| Formula | Case | Functional | Remark | (+/0) charge transition level below the CBM [eV] | (+/-) charge transition level above the VBM [eV] | (+/0) charge transition level above the VBM [eV] |
|---|---|---|---|---|---|---|
| amorphous InGaZnO₄ (quenching rate = 270 K/ps) with one O atom replaced by N | at an O site with original Zn–O bonds of 1.87 and 1.98 Å and In–O bonds of 2.08 and 2.22 Å | HSE06 (relaxed in HSE06) | a learned potential made the glass; not checked against measurements, and a related check on crystals missed; one site in one model; includes a lasting rearrangement of the glass | 0.41 | 1.69 | 1.99 |